{"formula": "ZnScInO4", "sg": "Imma", "xc": "r²SCAN", "electron DOS effective mass [mₑ]": 0.31, "effective density of states in the conduction band at 300 K [cm⁻³]": 4.3e+18, "energy offset of the second conduction band from the first [eV]": 1.57, "hole effective mass mh* [mₑ]": 3.7, "hole density-of-states effective mass [mₑ]": 8.9, "NV (300 K) [cm⁻³]": 6.6e+20}